First-principles data

## (2×1)-reconstructed Si0.5Ge0.5(100) surface with each dimer atom capped by a single H, those unreacted Ge-H bonds that were held in place (2 per cell) around the step Si-H* + MoO2Cl2 → Si-MoO2Cl* + HCl, supercell cross-section 1.2 nm²
finite-field PBEsol results
remark: not checked against measurements; one random arrangement of the alloy; the product may have lower forms; each bond is taken as a local mode
total IR int. of their str. modes (after step, out-of-plane E-field): 22 km/mol

## amorphous InGaZnO4 slab bearing 6.9 OH per square nanometer of surface, those unreacted O-H bonds that were held in place (7 per cell) around the step O-H* + ZnEt2 → O-ZnEt* + C2H6, supercell cross-section 1.2 nm²
finite-field PBEsol results
remark: not checked against measurements; one small patch, and a learned potential made the glass; each bond is taken as a local mode
total integrated IR intensity of their stretching bands before the step (out-of-plane polarization): 69 km/mol